First-principles data

HSE06 on r2SCAN geometries gives a Zn atom (neighbours O at 1.97, 1.98, 2.04 and 2.11 Å; H at 1.69 Å; nearest metal Zn at 2.93 Å; 1.69 Å from the defect) at interstitial H (charge 0; as H on metal; nearest metals Zn at 1.7 Å, In at 2.2 Å, Zn at 2.5 Å, Ga at 2.8 Å and In at 3.1 Å) in InGaZnO₄ in a low-density amorphous state at 5.24 g/cm³ (remark: a learned potential made the glass; the structure isn't a minimum in HSE06; the isotropic part lacks core polarization; this form is never the stable one in HSE06) a ⁶⁷Zn isotropic hyperfine parameter A_iso of -59.0 MHz, a principal ⁶⁷Zn HFCC (smallest in magnitude) of -38.5 MHz, an intermediate-magnitude ⁶⁷Zn A-tensor principal component of -62.1 MHz and a principal ⁶⁷Zn HFCC (largest in magnitude) of -76.4 MHz.

LAK on r2SCAN geometries gives a Zn atom (neighbours O at 1.91, 1.96, 2.02 and 2.18 Å; H at 1.74 Å; nearest metal Zn at 2.65 Å; 1.74 Å from the defect) at interstitial H (charge 0; as H on metal; nearest metals Zn at 1.7 Å, Zn at 2.2 Å, Zn at 2.6 Å, In at 2.6 Å and Zn at 2.6 Å) in amorphous In-Zn oxide (In:Zn = 1:5) (remark: a learned potential made the glass; the isotropic part lacks core polarization; this form is never the stable one in HSE06) a ⁶⁷Zn isotropic hyperfine parameter A_iso of 1.3 MHz, a principal ⁶⁷Zn HFCC (smallest in magnitude) of -5.3 MHz, an intermediate-magnitude ⁶⁷Zn A-tensor principal component of -10.2 MHz and a principal ⁶⁷Zn HFCC (largest in magnitude) of 19.4 MHz.

LAK on r2SCAN geometries predicts that a Zn atom (neighbours O at 1.90, 1.97, 2.05 and 2.06 Å; H at 1.78 Å; nearest metal Zn at 2.96 Å; 1.78 Å from the defect) at interstitial H (charge 0; as H on metal; nearest metals Zn at 1.8 Å, Zn at 1.8 Å, Ga at 3.1 Å, In at 3.1 Å and Zn at 3.2 Å) in amorphous In-Ga-Zn-O (In:Ga:Zn = 1:1:4) (remark: a learned potential made the glass; the structure isn't a minimum in HSE06; the isotropic part lacks core polarization; this form is never the stable one in HSE06) has a ⁶⁷Zn isotropic hyperfine parameter A_iso of -56.6 MHz, a principal ⁶⁷Zn HFCC (smallest in magnitude) of -41.6 MHz, an intermediate-magnitude ⁶⁷Zn A-tensor principal component of -53.8 MHz and a principal ⁶⁷Zn HFCC (largest in magnitude) of -74.3 MHz.

HSE06 on r2SCAN geometries gives a Zn atom (neighbours O at 1.95, 2.00, 2.01 and 2.03 Å; nearest metal Zn at 2.71 Å; 4.12 Å from the defect) at an O vacancy (charge +1; the missing O was bonded to 1 In and 2 Ga; nearest metals Ga at 1.8 Å, In at 2.1 Å, Ga at 2.6 Å, Ga at 3.4 Å and Ga at 3.7 Å) in amorphous In-Ga-Zn-O (In:Ga:Zn = 2:3:1) (remark: not checked against measurements; a learned potential made the glass; the isotropic part lacks core polarization; this form is never the stable one in HSE06) a ⁶⁷Zn isotropic hyperfine parameter A_iso of 10.9 MHz, a principal ⁶⁷Zn HFCC (smallest in magnitude) of 10.6 MHz, an intermediate-magnitude ⁶⁷Zn A-tensor principal component of 10.7 MHz and a principal ⁶⁷Zn HFCC (largest in magnitude) of 11.5 MHz.

LAK on r2SCAN geometries predicts that a Zn atom (neighbours O at 1.94, 1.96 and 1.96 Å; nearest metal In at 2.77 Å; 2.12 Å from the defect) at an O vacancy (charge +1; the missing O was bonded to 2 In and 1 Zn; nearest metals In at 1.6 Å, Zn at 2.1 Å, In at 2.5 Å, In at 2.6 Å and Zn at 2.7 Å) in a-InZnO (In:Zn = 5:1) (remark: not checked against measurements; a learned potential made the glass; it may ionize in a larger cell; the isotropic part lacks core polarization; this form is never the stable one in HSE06) has a ⁶⁷Zn isotropic hyperfine parameter A_iso of 74.8 MHz, a principal ⁶⁷Zn HFCC (smallest in magnitude) of 66.1 MHz, an intermediate-magnitude ⁶⁷Zn A-tensor principal component of 68.6 MHz and a principal ⁶⁷Zn HFCC (largest in magnitude) of 89.8 MHz.

LAK on r2SCAN geometries predicts that a Zn atom (neighbours O at 1.95, 1.95, 2.03 and 2.06 Å; nearest metal Ga at 2.72 Å; 4.51 Å from the defect) at interstitial H (charge 0; as H on metal; nearest metals Zn at 1.7 Å, Zn at 1.8 Å, Zn at 3.0 Å, Zn at 3.2 Å and Zn at 3.3 Å) in a-GaZnO (Ga:Zn = 1:5) (remark: a learned potential made the glass; the isotropic part lacks core polarization; this form is never the stable one in HSE06) has a ⁶⁷Zn isotropic hyperfine parameter A_iso of -4.9 MHz, a principal ⁶⁷Zn HFCC (smallest in magnitude) of -4.0 MHz, an intermediate-magnitude ⁶⁷Zn A-tensor principal component of -5.0 MHz and a principal ⁶⁷Zn HFCC (largest in magnitude) of -5.6 MHz.

DFT-r2SCAN gives a Zn atom (neighbours O at 1.93, 1.95, 1.98 and 2.11 Å; H at 2.21 Å; nearest metal Ga at 2.98 Å; 2.21 Å from the defect) at interstitial H (charge 0; as H on metal; nearest metals Zn at 1.8 Å, Zn at 1.9 Å, Zn at 2.2 Å, Zn at 2.6 Å and Zn at 2.8 Å) in amorphous Ga-Zn oxide (Ga:Zn = 1:1) (remark: a learned potential made the glass; the structure isn't a minimum in HSE06; the isotropic part lacks core polarization; this form is never the stable one in HSE06) a ⁶⁷Zn isotropic hyperfine parameter A_iso of -16.5 MHz, a principal ⁶⁷Zn HFCC (smallest in magnitude) of -13.4 MHz, an intermediate-magnitude ⁶⁷Zn A-tensor principal component of -17.1 MHz and a principal ⁶⁷Zn HFCC (largest in magnitude) of -18.9 MHz.

HSE06 on r2SCAN geometries gives a Zn atom (neighbours O at 1.94, 1.94 and 1.98 Å; nearest metal Zn at 2.93 Å; 1.85 Å from the defect) with the most spin in its sphere at an O vacancy (charge +1; the missing O was bonded to 1 In and 3 Zn; nearest metals Zn at 1.9 Å, Zn at 2.0 Å, Zn at 2.4 Å, In at 2.6 Å and Zn at 3.1 Å) in a-InZnO (In:Zn = 1:3) (remark: not checked against measurements; a learned potential made the glass; it may ionize in a larger cell; the isotropic part lacks core polarization; this form is never the stable one in HSE06) a ⁶⁷Zn isotropic hyperfine parameter A_iso of 172 MHz, a principal ⁶⁷Zn HFCC (smallest in magnitude) of 164 MHz, an intermediate-magnitude ⁶⁷Zn A-tensor principal component of 166 MHz and a principal ⁶⁷Zn HFCC (largest in magnitude) of 184 MHz.

DFT-r2SCAN gives a Zn atom (neighbours O at 1.96, 1.98, 1.99 and 2.02 Å; nearest metal Zn at 2.91 Å; 2.9 Å from the defect) at interstitial H (charge 0; as H on metal; nearest metals Zn at 1.6 Å, Zn at 1.7 Å, Ga at 2.6 Å, Zn at 2.7 Å and Zn at 2.9 Å) in a-GaZnO (Ga:Zn = 1:2) (remark: a learned potential made the glass; the structure isn't a minimum in HSE06; the isotropic part lacks core polarization; this form is never the stable one in HSE06) a ⁶⁷Zn isotropic hyperfine parameter A_iso of -6.7 MHz, a principal ⁶⁷Zn HFCC (smallest in magnitude) of -6.0 MHz, an intermediate-magnitude ⁶⁷Zn A-tensor principal component of -6.6 MHz and a principal ⁶⁷Zn HFCC (largest in magnitude) of -7.3 MHz.

DFT-r2SCAN predicts that a Zn atom (neighbours O at 1.92, 1.96, 1.97 and 2.10 Å; nearest metal Ga at 2.89 Å; 4.57 Å from the defect) at an O vacancy (charge +1; the missing O was bonded to 1 In and 2 Ga; nearest metals Ga at 1.7 Å, In at 2.7 Å, Ga at 2.9 Å, Ga at 3.0 Å and Zn at 3.1 Å) in amorphous In-Ga-Zn-O (In:Ga:Zn = 1:2:1) (remark: not checked against measurements; a learned potential made the glass; the isotropic part lacks core polarization; this form is never the stable one in HSE06) has a ⁶⁷Zn isotropic hyperfine parameter A_iso of 11.2 MHz, a principal ⁶⁷Zn HFCC (smallest in magnitude) of 10.3 MHz, an intermediate-magnitude ⁶⁷Zn A-tensor principal component of 10.7 MHz and a principal ⁶⁷Zn HFCC (largest in magnitude) of 12.5 MHz.

HSE06 on r2SCAN geometries predicts that a Zn atom (neighbours O at 1.93, 1.96 and 2.01 Å; nearest metal Zn at 2.81 Å; 1.47 Å from the defect) with the most spin in its sphere at an O vacancy (charge +1; the missing O was bonded to 1 In and 3 Zn; nearest metals Zn at 1.5 Å, Zn at 2.1 Å, In at 2.5 Å, Zn at 3.5 Å and Ga at 3.6 Å) in amorphous In-Ga-Zn-O (In:Ga:Zn = 2:1:2) (remark: not checked against measurements; a learned potential made the glass; it may ionize in a larger cell; the isotropic part lacks core polarization; this form is never the stable one in HSE06) has a ⁶⁷Zn isotropic hyperfine parameter A_iso of 397 MHz, a principal ⁶⁷Zn HFCC (smallest in magnitude) of 386 MHz, an intermediate-magnitude ⁶⁷Zn A-tensor principal component of 387 MHz and a principal ⁶⁷Zn HFCC (largest in magnitude) of 420 MHz.

DFT-r2SCAN gives a Zn atom (neighbours O at 1.89, 1.90, 1.97 and 2.08 Å; nearest metal Ga at 2.80 Å; 2.67 Å from the defect) at interstitial H (charge 0; as H on metal; nearest metals Zn at 1.9 Å, Zn at 2.5 Å, Ga at 2.5 Å, Zn at 2.7 Å and Ga at 3.0 Å) in amorphous In-Ga-Zn-O (In:Ga:Zn = 1:3:2) (remark: a learned potential made the glass; the structure isn't a minimum in HSE06; the isotropic part lacks core polarization; this form is never the stable one in HSE06) a ⁶⁷Zn isotropic hyperfine parameter A_iso of -6.7 MHz, a principal ⁶⁷Zn HFCC (smallest in magnitude) of -6.2 MHz, an intermediate-magnitude ⁶⁷Zn A-tensor principal component of -6.3 MHz and a principal ⁶⁷Zn HFCC (largest in magnitude) of -7.6 MHz.